First-principles data

We ran LAK on r²SCAN geometries on a Ga atom (neighbours O at 1.82, 1.86 and 1.92 Å; H at 1.57 Å; nearest metal Ga at 3.06 Å; 1.57 Å from the defect) at an O vacancy holding one H (charge -1; as H on metal; the missing O was bonded to 1 In and 2 Ga; nearest metals Ga at 1.8 Å, In at 2.1 Å, Ga at 2.4 Å, In at 3.0 Å and Ga at 3.6 Å) in amorphous ternary oxide containing indium and gallium in a mole ratio of 1 to 2 (remark: such values missed their lab check; a learned potential made the glass; it may ionize in a larger cell; metals trap two of the electrons, and in HSE06 such forms are almost never as stable as charge +1) and found that its ⁷¹Ga quadrupole coupling constant (C_Q) is 20.7 MHz and its EFG asymmetry parameter η is 0.41.